Computed values

A surface Hf atom (bonded to 4 O and 3 Cl, and to O of the adsorbate; 1.9 Å below the adsorbate-free surface's top heavy atom) beside intact adsorbed HCOOH on chlorinated monoclinic HfO2(-111), with 2.3 terminal Cl and 6.9 bridging Cl per nm² (coverage 0.76 per nm²) was studied in r²SCAN ΔSCF on r²SCAN+rVV10 geometries (remark: its lab check passed, but had no case like this; less sure for a transition metal in a compound), where its core-level Hf 4f7/2 binding-energy shift (relative to the substrate's own line) equals 0.39 eV, its initial-state part of the Hf 4f7/2 shift (relative to the substrate's own line) equals 0.41 eV and its final-state (screening) part of the Hf 4f7/2 shift (relative to the substrate's own line) equals -0.02 eV. Within DD-r²SCAN, the Ge–Cl complex (Ge_Zr–Cl_O) in m-ZrO2 (energetically preferred configuration in each charge state) (remark: not checked against measurements) is found to have a lowest principal value of the elastic dipole (positive if it expands the crystal) (charge +1, Fermi level at the valence band top) of -4.1 eV, a middle principal value of the elastic dipole (positive if it expands the crystal) (charge +1, Fermi level at the valence band top) of 5.8 eV and a highest principal value of the elastic dipole (positive if it expands the crystal) (charge +1, Fermi level at the valence band top) of 18.9 eV. Within rev-vdW-DF2 on r²SCAN+rVV10 geometries, the reaction Se-Se + H2O → Se-OH + H-Se of one molecule with one Se-Se bond in As2Se3 in the amorphous state (at a single 2.36 Å bond chosen to give a low transition state, with the attacked Se bonded to 1 Se and 1 As and the departing Se bonded to 1 Se and 1 As at 99° to the bond) (remark: barely checked against measurements; a learned potential made the glass; probably about 0.2 eV too low, to judge by coupled cluster on molecules; a higher saddle may lie on the way) is found to have a transition-state energy (relative to the free gas and the empty glass) of 1.11 eV and an activation barrier (from the molecule's lowest state beside the bond) of 1.28 eV. Within r²SCAN+rVV10, a surface Al atom (bonded to 3 O, and to F of the adsorbate; 0.5 Å above the adsorbate-free surface's top heavy atom) beside the adsorbed product of the step WF5* → WF4* + F* (earlier: WF6 dissociates at its bond to F) on clean α-Al2O3(0001) surface (at a coverage of 0.73/nm²) (remark: the product may have lower forms) is found to have a shortest bond length Al-O of 1.77 Å, a longest bond length Al-O of 1.78 Å and a bond length Al-F (to the adsorbate) of 1.66 Å. Within r2SCAN meta-GGA, an O atom (bonded to 1 In and 3 Zn; 3.34 Å from the defect) at interstitial H (charge -1; as a hydroxyl; nearest metals Zn at 2.5 Å, In at 2.5 Å, Zn at 2.6 Å, In at 2.7 Å and Zn at 2.7 Å) in amorphous indium zinc oxide with an atomic In:Zn ratio of 1:3 (remark: such values missed their lab check; a learned potential made the glass; it may ionize in a larger cell; metals trap two of the electrons, and in HSE06 such forms are almost never as stable as charge +1) is found to have a quadrupole coupling C_Q of ¹⁷O of 3.41 MHz and a field-gradient asymmetry η of 0.20. The reaction PH3(g) → PH2* + H* (dissociative adsorption; PH2 goes to the Al atom and H to the As atom) at two bonded surface atoms (bare Al and bare As) on GaAs(110) clean surface (cell cross-section 1.35 nm² parallel to the surface) was studied in r²SCAN+rVV10 (remark: this method missed its lab check on barriers), where its activation barrier (from the adsorbed state) equals 1.37 eV, its transition-state energy (relative to the separated reactants) equals 0.37 eV and its reverse barrier equals 1.10 eV. The reaction H(g) → H(surface) on H-covered Co(0001) at a coverage of 19.0 H atoms/nm², starting from the clean surface (simulation cell with a 0.63 nm² cross-section parallel to the surface) was studied in rev-vdW-DF2//r²SCAN+rVV10 (remark: r2SCAN+rVV10 missed its lab check; its electronic state is in doubt), where its mean reaction energy (from zero up to this coverage) equals -2.89 eV. Si on Al's site next to Si on Al's site in wurtzite AlN [P63mc] (charge 0, atom: N with 1 Si at 1.71 Å and 2 Al at 1.86 Å, 1.7 Å from the defect) was studied in r2SCAN meta-GGA, where its Bader charge of N (ground state) equals -2.30 e and its change in the Bader charge of N (from the perfect crystal) equals 0.10 e. antipolar orthorhombic (Pbca) HfO2 with Y on 12.5% of the cation sites and Mo on 6.25% of the cation sites (stress-free, one quasi-random Hf26Y4Mo2O64 cell) was studied in DFT (PBEsol) (remark: not checked against measurements), where its energy relative to the polar Pca21 phase equals -5.5 meV per formula unit. An O atom (neighbours Ga at 1.88 Å (which has 4 O), In at 2.13 Å (5 O), In at 2.23 Å (5 O), In at 2.53 Å (6 O); 1.82 Å from the defect) at an O vacancy (charge +2; the missing O was bonded to 1 In and 2 Ga; nearest metals Ga at 2.1 Å, Ga at 2.2 Å, In at 2.3 Å, Ga at 3.2 Å and In at 3.5 Å) in amorphous indium gallium oxide with an atomic In:Ga ratio of 2:1 (1 eV line broadening, absolute energy scale set by the measured peak of ZnO) was studied in LAK with a full core hole on r²SCAN geometries (remark: not checked against measurements; a learned potential made the glass), where its peak cross-section of the O K-edge absorption (1st of 3 peaks) equals 1.53 Mb, its peak cross-section of the O K-edge absorption (2nd of 3 peaks) equals 0.68 Mb and its peak cross-section of the O K-edge absorption (3rd of 3 peaks) equals 0.42 Mb. a parallel bilayer of CdI2-type ZnCl2 on GaS sliding from AbbA BcA to AbbA CaB stacking (stacking notation starts at the bottom, capitals mark anions, common in-plane lattice imposed on the layers) was studied in rev-vdW-DF2 (remark: not checked against measurements; this method probably binds layers somewhat too strongly), where its interlayer binding energy (in AbbA BcA stacking) equals 14.14 meV/Å², its sliding barrier (out of AbbA BcA stacking) equals 11.10 meV per unit cell, its sliding barrier per area (out of AbbA BcA stacking) equals 0.999 meV/Å² and its sliding barrier (out of AbbA CaB stacking) equals 10.60 meV per unit cell. Within HSE06 hybrid DFT, the W–Li complex (W_In–Li_Zn) in InGaZnO4 [No. 10] (Ga and Zn ordered in rows, charge 0, spin 1, on the In site with 6 O at a mean 2.19 Å, about C1 symmetry, nucleus: Zn with 4 O at 1.96 to 2.03 Å, 3.55 Å from the atom with the most spin) (remark: sensitive to the k-mesh; the isotropic part lacks core polarization) is found to have a principal ⁶⁷Zn hyperfine value (smallest in size) of 2.87 MHz, a principal ⁶⁷Zn hyperfine value (middle in size) of 2.92 MHz and a principal ⁶⁷Zn hyperfine value (largest in size) of 3.44 MHz. the Pd3Si-terminated Fe2P-type Pd2Si(0001) / 7.4 F atoms per nm² / Pd3Si2-terminated Fe2P-type Pd2Si(0001) junction (listed from the bottom up, close-packed rows parallel, the two leads twinned) was studied in r²SCAN + Landauer transport (remark: this method missed its lab check on sharp joins of pure metals; an idealized interface; may not be converged; a lower structure may exist), where its specific resistance equals 3.01 fΩ m², its mean electron reflection probability equals 58.8 % and its Landauer conductance per area equals 0.1957 ×10¹⁵ S/m². Within DFT (PBEsol), the band of the O-H stretch of OH bonded to Si (2 modes per cell) at the reacting site before the step O-H* + SiMe3(OMe) → O-SiMe2(OMe)* + CH4 on a-SiO2 (4.1 OH/nm²) (cell covering 1.5 square nanometres) (remark: not checked against measurements; one small patch, and a learned potential made the glass; rough, from few k-points) is found to have an infrared intensity (per cell, summed over both in-plane directions) of 110 km/mol. AlMe2(OiPr) adsorbed on W(110), with half a layer of O in threefold hollows (2×1) (molecular adsorbate, areal density 0.88 nm⁻²) was studied in vdW-DF2 (remark: at best metastable, as a reacted form is lower in r2SCAN+rVV10), where its shortest bond from adsorbate O to surface W equals 2.17 Å. Within optB88-vdW//rev-vdW-DF2, the reaction Co(tmeda)Cl2* → Co(CH3N(CH3)CH2CHN(CH3)CH3)Cl2* + H* on Si-terminated CoSi2(111) precovered with 6.1 I per nm² (1.49 nm² cell, tmeda: tetramethylethylenediamine) (remark: the same calculation in rev-vdW-DF2 missed its lab check on clean surfaces' barriers; an adsorbed state may be short-lived; the barrier may be too high, as the path starts above the reactants' lowest state; the layer rearranges into a higher form than its reference, and a lower one may exist; the search may have missed a lower arrangement of the layer) is found to have an activation barrier from the adsorbed reactant of 2.63 eV.